silicon(IV) selenide (#5), biaxial ε$_∥$ = -2%, (001) plane / DFT (PBEsol) / unit-cell edge length a 8.524 Å / lattice parameter b 9.873 Å / cell length c 8.665 Å / mass per unit volume 3.470 g/cm3 / nearest-neighbor distance averaged over all atoms 2.285 Å / min. Si–1NN distance 2.270 Å; vs observed: unstrained SiSe2 (phase not stated): density 3.665 g/cm³
CuAlC2O6 (R-3) / DFT (PBEsol) / unit-cell edge length a 4.574 Å / cell length c 14.90 Å / mass per unit volume 3.886 g/cm3 / nearest-neighbor distance averaged over all atoms 1.447 Å / min. Cu–1NN distance 2.241 Å / first-shell Cu bond distance (max.) 2.241 Å
CuInSSe (#160) / DFT (PBE) / unit-cell edge length a 4.023 Å / cell length c 20.12 Å / mass per unit volume 5.113 g/cm3 / nearest-neighbor distance averaged over all atoms 2.445 Å / min. Se–1NN distance 2.663 Å / first-shell Se bond distance (max.) 2.674 Å
GaAlP$_2$ (#115), biaxial ε$_∥$ = +0.5%, (001) plane / DFT (PBE) / unit-cell edge length a 3.915 Å / cell length c 5.475 Å / mass per unit volume 3.140 g/cm3 / nearest-neighbor distance averaged over all atoms 2.386 Å / min. P–1NN distance 2.384 Å / first-shell P bond distance (max.) 2.393 Å
Pb$_6$S$_3$Se$_2$Te (#10) / DFT (PBEsol) / unit-cell edge length a 7.426 Å / lattice parameter b 4.289 Å / cell length c 10.51 Å / mass per unit volume 8.064 g/cm3 / nearest-neighbor distance averaged over all atoms 3.010 Å / lattice parameter β (conventional cell) 90.04 deg
2H-stannic sulfide (#164), biaxial ε$_∥$ = -1.2%, (0001) plane / PBE+D3(BJ) / unit-cell edge length a 3.623 Å / cell length c 5.858 Å / mass per unit volume 4.558 g/cm3 / nearest-neighbor distance averaged over all atoms 2.570 Å / min. S–1NN distance 2.570 Å / first-shell S bond distance (max.) 2.570 Å; vs observed: unstrained SnS2 (P-3m1): density 4.5 g/cm³ (288 to 298 K); unstrained SnS2 (berndtite C6, P-3m1): a = 3.639, c = 5.868 Å
WMo$_2$N$_3$ (#12) / DFT (PBEsol) / unit-cell edge length a 14.73 Å / lattice parameter b 2.828 Å / cell length c 5.680 Å / mass per unit volume 11.73 g/cm3 / nearest-neighbor distance averaged over all atoms 2.157 Å / lattice parameter β (conventional cell) 90.02 deg
Zr$_3$CN$_2$ (#164), biaxial ε$_∥$ = -2%, (0001) plane / DFT (PBEsol) / unit-cell edge length a 3.189 Å / cell length c 8.061 Å / mass per unit volume 7.336 g/cm3 / nearest-neighbor distance averaged over all atoms 2.267 Å / min. Zr–1NN distance 2.258 Å / first-shell Zr bond distance (max.) 2.306 Å
molybdenum mononitride (#194), biaxial ε$_∥$ = -1%, (0001) plane / DFT (PBEsol) / unit-cell edge length a 2.801 Å / cell length c 11.35 Å / mass per unit volume 9.467 g/cm3 / nearest-neighbor distance averaged over all atoms 2.137 Å / min. Mo–1NN distance 2.121 Å / first-shell Mo bond distance (max.) 2.182 Å; vs observed: unstrained MoN (phase not stated): density 9180 kg/m³
MnCo2Nb2O8 (C2/c) / PBE+U / unit-cell edge length a 19.58 Å / lattice parameter b 6.048 Å / cell length c 5.223 Å / lattice parameter β (conventional cell) 90.60 deg
C15 yttrium dialuminide, under an applied pressure of 0.5 GPa / DFT (r2SCAN) / unit-cell edge length a 7.835 Å / mass per unit volume 3.946 g/cm3 / nearest-neighbor distance averaged over all atoms 2.930 Å / min. Y–1NN distance 3.248 Å / first-shell Y bond distance (max.) 3.393 Å / relative volume variation -0.573 %; vs observed: YAl2 (Fd-3m) at ambient pressure: density 3.933 g/cm³ (X-ray density); YAl2 (MgCu2 type (C15), Fd-3m) at ambient pressure: a = 7.86 Å
Ca$_2$Mn$_2$SbAs$_2$ (#12) / DFT (PBE) / unit-cell edge length a 15.76 Å / lattice parameter b 4.216 Å / cell length c 11.95 Å / lattice parameter β (conventional cell) 124.5 deg